Computed values

BaNiO2 (Cmcm), N replacing O; r2SCAN with HSE06 band edges; unpaired electron number in the q = 0 state 1; unpaired electron number in the q = -1 state 0.00
cubic perovskite CsCaF3 (Pm-3m), interstitial F; r2SCAN with HSE06 band edges; unpaired electron number in the q = 0 state 1; unpaired electron number in the q = -1 state 0.00
Ba2LaTaO6 (C2/m), Ba on La's site; r2SCAN with HSE06 band edges; unpaired electron number in the q = +1 state 0.00; unpaired electron number in the q = 0 state 1; unpaired electron number in the q = -1 state 0.00
AgCuCdSiSe4 (I-4), missing Si atom; r2SCAN with HSE06 band edges (remark: further charges may be stable); unpaired electron number in the q = +2 state 0.00; unpaired electron number in the q = -1 state 1
BaSr2MgSi2O8 (P-3m1), missing Sr atom; r2SCAN with HSE06 band edges (remark: further charges may be stable); unpaired electron number in the q = -1 state 1; unpaired electron number in the q = -2 state 0.00
Si2ON2 (Cmc2_1), As replacing N; r2SCAN with HSE06 band edges (remark: further charges may be stable); unpaired electron number in the q = +2 state 0.00; unpaired electron number in the q = +1 state 1; unpaired electron number in the q = 0 state 0.00; unpaired electron number in the q = -2 state 0.00
Ba(NO3)Cl (Pnma), missing Cl atom; r2SCAN with HSE06 band edges; unpaired electron number in the q = +1 state 0.00; unpaired electron number in the q = 0 state 1
Ag3NbS4 (P-43m), Ni replacing Nb; r2SCAN+rVV10 with HSE06 band edges (remark: further charges may be stable); unpaired electron number in the q = +1 state 0.00; unpaired electron number in the q = -1 state 2
Cu2O3 (Fdd2), N on O's site, site 16b at 0.02 0.33 0.12; r2SCAN with HSE06 band edges; unpaired electron number in the q = +1 state 0.00; unpaired electron number in the q = 0 state 1
AlPS4 (P-42c), As replacing S; r2SCAN+rVV10 with HSE06 band edges; unpaired electron number in the q = +1 state 0.00; unpaired electron number in the q = 0 state 1; unpaired electron number in the q = -1 state 0.00
Sr2ZnSi2O7 (P-42_1m), missing Sr atom; r2SCAN with HSE06 band edges (remark: further charges may be stable); unpaired electron number in the q = -1 state 1; unpaired electron number in the q = -2 state 0.00
BaCu2SnS4 (P3121), Sb on Sn's site; r2SCAN with HSE06 band edges; unpaired electron number in the q = +1 state 0.00; unpaired electron number in the q = 0 state 1; unpaired electron number in the q = -1 state 0.00
AgHg2AlTe4 (I-42m), Ag antisite on the Hg site; r2SCAN+rVV10 with HSE06 band edges; unpaired electron number in the q = 0 state 1; unpaired electron number in the q = -1 state 0.00
Sr4SeS3 (C2/m), N replacing S, site 4i at 0.25 0 0.75; r2SCAN+rVV10 with HSE06 band edges (remark: further charges may be stable); unpaired electron number in the q = +2 state 1; unpaired electron number in the q = 0 state 1; unpaired electron number in the q = -1 state 0.00
RbNaS (P4/nmm), Rb vacancy; r2SCAN+rVV10 with HSE06 band edges (remark: further charges may be stable); unpaired electron number in the q = 0 state 1; unpaired electron number in the q = -1 state 0.00
delafossite AgRhO2 (R-3m), interstitial Ag; r2SCAN with HSE06 band edges; unpaired electron number in the q = +1 state 0.00; unpaired electron number in the q = 0 state 1